Calculated properties

SevenNet-l3i5 (machine-learned potential) run on O2SbY2 (space group I4/mmm) finished: incompressibility = 75 GPa
r²SCAN run on Hf2TaVCr8 (space group P-4m2) finished: incompressibility = 226 GPa
PET-OMat-S (machine-learned potential) run on Al2Co3Si (space group P-3m1) finished: incompressibility = 187 GPa
r²SCAN run on Co2GeNi2Si (space group P4mm), with the lattice vectors of Pt2Ni2GeSi finished: incompressibility = 99 GPa
PBEsol run on Ga2OS5Si2 (space group Cm) finished: incompressibility = 73 GPa
PET-OMat-S (machine-learned potential) run on Hf2Mn3Ru (space group R-3m) finished: incompressibility = 156 GPa
MACE-MPA-0 (machine-learned potential) run on CoMo4Ni3Si4 (space group Pm) finished: incompressibility = 242 GPa
PBEsol run on Al2CoFe (space group P4/mmm) finished: incompressibility = 192 GPa
HSE06 run on ZrB (space group Pnma) finished: incompressibility = 190 GPa
SevenNet-l3i5 (machine-learned potential) run on Cu5Ir3 (space group P4mm) finished: incompressibility = 162 GPa
PET-OMAD-S (machine-learned potential) run on Ag2Au2Pt (space group Cm) finished: incompressibility = 157 GPa
SevenNet-l3i5 (machine-learned potential) run on Ni2Ru3Sc6 (space group Immm) finished: incompressibility = 96 GPa